Calculated properties

Compound	Space group	Theory	Result
V8C2N	C2/m	r²SCAN	vanadium 3d density of states at the Fermi energy per eV per vanadium atom 0.75; carbon 2p density of states at the Fermi energy per eV per carbon atom 0.054; nitrogen 2p density of states at the Fermi energy per eV per nitrogen atom 0.054
orthorhombic Zn₃PtBa₂	Fmmm	r²SCAN	barium 5d density of states at the Fermi energy per eV per barium atom 0.79; platinum 5d density of states at the Fermi energy per eV per platinum atom 0.16; zinc 3d density of states at the Fermi energy per eV per zinc atom 0.006
La6MgCu	I4/mmm	r²SCAN	lanthanum 5d density of states at the Fermi energy per eV per lanthanum atom 1.01; lanthanum 4f density of states at the Fermi energy per eV per lanthanum atom 0.10; copper 3d density of states at the Fermi energy per eV per copper atom 0.18
monoclinic Ag₅RbF₈	C2/m	r²SCAN	silver 4d density of states at the Fermi energy per eV per silver atom 0.66; fluorine 2p density of states at the Fermi energy per eV per fluorine atom 0.22
tetragonal Ni₃Zr₄As₈	P4̄m2	r²SCAN	zirconium 4d density of states at the Fermi energy per eV per zirconium atom 0.33; nickel 3d density of states at the Fermi energy per eV per nickel atom 0.34; arsenic 4s density of states at the Fermi energy per eV per arsenic atom 0.027; arsenic 4p density of states at the Fermi energy per eV per arsenic atom 0.18
cubic Rh₂La₂O₇	Fd3̄m	r²SCAN	lanthanum 5d density of states at the Fermi energy per eV per lanthanum atom 0.033; lanthanum 4f density of states at the Fermi energy per eV per lanthanum atom 0.008; rhodium 4d density of states at the Fermi energy per eV per rhodium atom 0.80; oxygen 2p density of states at the Fermi energy per eV per oxygen atom 0.15
orthorhombic Pd₅SrAs₂	Immm	r²SCAN	strontium 4d density of states at the Fermi energy per eV per strontium atom 0.38; palladium 4d density of states at the Fermi energy per eV per palladium atom 0.56; arsenic 4s density of states at the Fermi energy per eV per arsenic atom 0.029; arsenic 4p density of states at the Fermi energy per eV per arsenic atom 0.79
K2PuSnTe4	P2/m	r²SCAN+rVV10	plutonium 6d density of states at the Fermi energy per eV per plutonium atom 0.36; plutonium 5f density of states at the Fermi energy per eV per plutonium atom 0.72; tin 5s density of states at the Fermi energy per eV per tin atom 0.87; tin 5p density of states at the Fermi energy per eV per tin atom 0.046; tellurium 5s density of states at the Fermi energy per eV per tellurium atom 0.005; tellurium 5p density of states at the Fermi energy per eV per tellurium atom 0.67
rhombohedral Mg₉Y₂Ca	R3̄m	r²SCAN	calcium 3d density of states at the Fermi energy per eV per calcium atom 0.78; yttrium 4d density of states at the Fermi energy per eV per yttrium atom 1.91
Er3Cu4Ge4	Immm	r²SCAN	erbium 5d density of states at the Fermi energy per eV per erbium atom 0.30; copper 3d density of states at the Fermi energy per eV per copper atom 0.080; germanium 4s density of states at the Fermi energy per eV per germanium atom 0.011; germanium 4p density of states at the Fermi energy per eV per germanium atom 0.16
tetragonal Pa₂KCs₂O₇	I4/mmm	r²SCAN	protactinium 6d density of states at the Fermi energy per eV per protactinium atom 0.025; protactinium 5f density of states at the Fermi energy per eV per protactinium atom 0.32; oxygen 2p density of states at the Fermi energy per eV per oxygen atom 0.56
orthorhombic Ag₂PdSc	Pmmn	r²SCAN	scandium 3d density of states at the Fermi energy per eV per scandium atom 0.82; palladium 4d density of states at the Fermi energy per eV per palladium atom 0.14; silver 4d density of states at the Fermi energy per eV per silver atom 0.029
monoclinic GaZn₃Cu₆	P2₁/m	r²SCAN	copper 3d density of states at the Fermi energy per eV per copper atom 0.082; zinc 3d density of states at the Fermi energy per eV per zinc atom 0.007; gallium 4s density of states at the Fermi energy per eV per gallium atom 0.090; gallium 4p density of states at the Fermi energy per eV per gallium atom 0.39
orthorhombic Ag₄Mg₃Ca₂	Cmce	r²SCAN	calcium 3d density of states at the Fermi energy per eV per calcium atom 0.60; silver 4d density of states at the Fermi energy per eV per silver atom 0.033
Zr2NiSi	P21/m	r²SCAN	zirconium 4d density of states at the Fermi energy per eV per zirconium atom 1.03; nickel 3d density of states at the Fermi energy per eV per nickel atom 0.53; silicon 3p density of states at the Fermi energy per eV per silicon atom 0.28
tetragonal Co₂TaTi	P4/mmm	r²SCAN	titanium 3d density of states at the Fermi energy per eV per titanium atom 0.92; tantalum 5d density of states at the Fermi energy per eV per tantalum atom 1.00; cobalt 3d density of states at the Fermi energy per eV per cobalt atom 0.28